First-principles data

## Ga<sub>3</sub>In<sub>2</sub>As<sub>5</sub> (100) surface in I-4m2, 8.2 Å thick layer
r2SCAN results
remark: doubtful: it includes the strain energy of another functional's geometry
specific surface energy: 0.63 J/m²

## ZnHg<sub>4</sub>CdSe<sub>6</sub> (010) surface in Cm, 19.2 Å thick layer
Stillinger-Weber (force field) results
specific surface energy: 0.54 J/m²

## CoNi2Al3 in P-3m1, (10-10) surface, 3.5 Å film
PBEsol results
specific surface energy: 2.30 J/m²

## InAg (100) surface in C2/m, 14.3 Å thick layer
PBEsol results
remark: doubtful: the cells may differ in a second way, such as a distortion that only some of them made, so their differences needn't come from the stated change
specific surface energy: 0.60 J/m²

## hexagonal GaN (10-10) surface, 5.5 Å thick layer
PBEsol results
specific surface energy: 1.62 J/m²

## NiAs-type CrSb (11-20) surface, 4.0 Å thick layer
SevenNet-l3i5 (machine-learned potential) results
specific surface energy: 0.63 J/m²

## CoCuYP<sub>2</sub> (100) surface in I-4m2, 7.7 Å thick layer
PBE results
specific surface energy: 1.39 J/m²

## beta-NaFeO2-type MgSiN<sub>2</sub> (100) surface, 13.3 Å thick layer
PBE results
specific surface energy: 1.85 J/m²

## MnNiAl2 in P4/mmm, (110) surface, 3.9 Å film
PET-OMat-S (machine-learned potential) results
specific surface energy: 1.70 J/m²

## CoAg in R-3m, (11-20) surface, 9.5 Å film
PBE results
specific surface energy: 1.02 J/m²

## Au3AgIn in P3m1, (11-20) surface, 6.9 Å film
PBE results
specific surface energy: 0.65 J/m²

## Ga5AlN6 in P31m, (10-10) surface, 4.8 Å film
r2SCAN results
remark: doubtful: it includes the strain energy of another functional's geometry
specific surface energy: 2.02 J/m²

## SnZnO<sub>3</sub> (001) surface in C2/m, 15.3 Å thick layer
MACE-MPA-0 (machine-learned potential) results
specific surface energy: 0.84 J/m²

## Li2IrGa in F-43m, (110) surface, 8.4 Å film
r2SCAN results
remark: doubtful: it includes the strain energy of another functional's geometry
specific surface energy: 1.15 J/m²

## TiSiGe (110) surface in F222, 6.3 Å thick layer
CHGNet 0.3.0 (machine-learned potential) results
specific surface energy: 0.68 J/m²

## B20 AlPt (001) surface, 7.4 Å thick layer
PET-OMAD-S (machine-learned potential) results
specific surface energy: 1.55 J/m²

## SrHBr (100) surface in P4/nmm, 10.5 Å thick layer
PET-OMAD-S (machine-learned potential) results
specific surface energy: 0.49 J/m²

## wurtzite AlN in P63mc, (11-20) surface, 9.3 Å film
PBE+D3 results
remark: doubtful: it includes the strain energy of another functional's geometry
specific surface energy: 2.56 J/m²

## Ti<sub>2</sub>NO (11-20) surface in R-3m, 9.0 Å thick layer
PBE results
remark: doubtful: it includes the strain energy of another functional's geometry
specific surface energy: 2.30 J/m²

## TaP (110) surface in I4<sub>1</sub>md, 4.7 Å thick layer
r2SCAN results
remark: doubtful: it includes the strain energy of another functional's geometry
specific surface energy: 2.11 J/m²

## SnMgN<sub>2</sub> (11-20) surface in P-6m2, 5.6 Å thick layer
WC results
specific surface energy: 1.17 J/m²

## Ti in Fm-3m, (001) surface, 4.1 Å film
PBEsol results
specific surface energy: 1.61 J/m²
observed: Ti (phase not stated): mean surface energy 1.7 J/m² (high temperature, printed temperature unit doubtful)

## rock-salt LuBi in Fm-3m, (001) surface, 12.3 Å film
LDA results
remark: doubtful: it includes the strain energy of another functional's geometry
specific surface energy: 0.68 J/m²

## hcp Ag (11-20) surface, 5.7 Å thick layer
BLYP results
remark: doubtful: it includes the strain energy of another functional's geometry
specific surface energy: 0.42 J/m²
observed: Ag (Fm-3m): mean surface energy 1.14 J/m² (crystal-vapor)

## NiCoSi<sub>2</sub> (100) surface in P2<sub>1</sub>, 8.8 Å thick layer
r2SCAN+rVV10 results
remark: doubtful: it includes the strain energy of another functional's geometry
specific surface energy: 2.41 J/m²

## LiSbTe<sub>2</sub> (11-20) surface in R-3m, 4.3 Å thick layer
PET-OMAD-S (machine-learned potential) results
specific surface energy: 0.22 J/m²

## ScGaO3 in R-3, (11-20) surface, 7.8 Å film
PBE results
specific surface energy: 1.23 J/m²

## GeSiO<sub>4</sub> (100) surface in P-42<sub>1</sub>m, 8.7 Å thick layer
PBE results
specific surface energy: 0.85 J/m²

## double perovskite InAgCs<sub>2</sub>F<sub>6</sub> (110) surface in Fm-3m, 12.7 Å thick layer
PBEsol results
specific surface energy: 0.30 J/m²

## AgSrSF (100) surface in P4/nmm, 8.1 Å thick layer
PBEsol+D3(BJ) results
remark: doubtful: it includes the strain energy of another functional's geometry
specific surface energy: 1.06 J/m²

## Bi<sub>8</sub>PdPt<sub>3</sub> (0001) surface in R-3, 3.9 Å thick layer
PBE results
specific surface energy: 0.33 J/m²

## rutile RuO<sub>2</sub> (001) surface, 4.6 Å thick layer
PBE+D2 results
remark: doubtful: it includes the strain energy of another functional's geometry
specific surface energy: 2.46 J/m²